First-principles data

BeCuP [#216] by PBEsol+D3(BJ) -> second-order elastic constant C44 55.63 GPa, VRH Poisson's ratio 0.340, isotropic aggregate VP 6.556 km s⁻¹, transverse acoustic velocity vT in polycrystalline form 3.226 km s⁻¹, θD^el 470.5 K
magnesium gallium selenide [#82] by PET-MAD-S 1.6 (machine-learned potential) -> second-order elastic constant C44 32.97 GPa, VRH Poisson's ratio 0.252, isotropic aggregate VP 3.869 km s⁻¹, transverse acoustic velocity vT in polycrystalline form 2.227 km s⁻¹, θD^el 249.8 K